DFT results

formula, space group, system, functional, remark, largest displacement of a host atom [Å]
TlGe3SbTe5, Cm, "neutral Tl interstitial, 30-atom cell", DFT (r2SCAN), -, 0.896
Nb14WRh, Cmmm, "neutral He interstitial, 32-atom cell", DFT (r2SCAN), -, 0.164
La2Y2O, P4/mmm, "neutral O vacancy, 30-atom cell", DFT (r2SCAN), -, 0.141
TiSn₃S₆Te₂, P3m1, "neutral Teᵢ defect, 36-atom supercell", r2SCAN+D3(BJ), "doubtful: the cells may differ in a second way, such as a distortion that only some of them made, so their differences needn't come from the stated change", 1.283
Mn₂FeGa, P4/mmm, "neutral Heᵢ defect, 32-atom supercell", DFT (PBEsol), -, 0.210
orthorhombic perovskite CsPbCl₃, -, "neutral V(Cl) defect (site 1 of 2), 40-atom supercell", DFT (r2SCAN), -, 0.362
gamma-VH₂, -, "neutral Oᵢ defect, 24-atom supercell", DFT (r2SCAN), doubtful, 2.109
MgScAlO₄, Imma, "neutral Fᵢ defect, 28-atom supercell", DFT (r2SCAN), -, 1.566
TiHf₅C₅N, P2/m, "neutral Nᵢ defect, 24-atom supercell", DFT (r2SCAN), -, 0.649
In₅GaAs₃Sb₃, P3m1, "neutral Inᵢ defect, 36-atom supercell", DFT (r2SCAN), -, 0.278
Ba₂AgIn₇, P4̄m2, "neutral V(In) defect (site 4 of 5), 30-atom supercell", DFT (r2SCAN), -, 2.425
Ca2Pt3AlGe4, P-4m2, "neutral H interstitial, 30-atom cell", DFT (r2SCAN), -, 0.360
Ti₄Fe₃Pd, P4/mmm, "neutral Ti(Fe) defect (site 2 of 3), 32-atom supercell", DFT (r2SCAN), doubtful, 0.077
NiMoF₆, R3̄, "neutral Cuᵢ defect, 32-atom supercell", DFT (r2SCAN), -, 0.138
CaPt₃B, Pm, "neutral Bᵢ defect, 30-atom supercell", DFT (r2SCAN), -, 0.236
Si₂C, I4̄m2, "neutral V(Si) defect (next to 2 C), 54-atom supercell", DFT (r2SCAN), -, 0.494
CaIn₂Ga₂, I4/mmm, "neutral Caᵢ defect, 25-atom supercell", DFT (r2SCAN), -, 1.504
ZnNbF₆, P312, "neutral Oᵢ defect, 24-atom supercell", DFT (r2SCAN), -, 2.137
matlockite-type BaFI, -, "neutral Fᵢ defect, 24-atom supercell", DFT (r2SCAN), -, 0.429
GdTlS₂, R3̄m, "neutral Cuᵢ defect, 28-atom supercell", DFT (PBEsol), -, 0.630
Au₅Cu₃Sn₈, P3̄m1, "neutral Bᵢ defect, 48-atom supercell", DFT (r2SCAN), -, 1.139
TiCo₂Pt, P4₂/mmc, "neutral Hᵢ defect, 32-atom supercell", DFT (PBEsol), -, 0.097
Mn4FeGe3, P-31m, "neutral Mn interstitial, 32-atom cell", DFT (r2SCAN), doubtful: the result may have an error that comes from the set-up or the analysis, 1.683
Sc₂Rh₅P₂, P4/mmm, "neutral Bᵢ defect, 36-atom supercell", DFT (r2SCAN), -, 0.305
CaMg₂S₃, P3̄m1, "neutral Cuᵢ defect, 24-atom supercell", DFT (r2SCAN), -, 0.378
Ti₄GaGe₇, C2, "neutral V(Ga) defect, 48-atom supercell", DFT (r2SCAN), -, 0.129
double perovskite Ba₂LuSbO₆, -, "neutral Heᵢ defect, 40-atom supercell", DFT (r2SCAN), -, 0.192
ordered Sc₀.₅In₀.₁₂₅Ga₀.₃₇₅N, P3m1, "neutral V(Ga) defect (site 2 of 3), 48-atom supercell", DFT (r2SCAN), -, 1.720
ZrIrAs, Imm2, "neutral Asᵢ defect, 24-atom supercell", DFT (r2SCAN), -, 0.425
CdFe2O4, I41/amd, "neutral O interstitial, 28-atom cell", DFT (r2SCAN), -, 0.836
CdZn₂SSe₂, I4̄m2, "neutral Hᵢ defect, 30-atom supercell", DFT (r2SCAN), -, 0.543
Ag₁₀In₃SnSb₂, Pm, "neutral Oᵢ defect, 32-atom supercell", DFT (r2SCAN), -, 1.839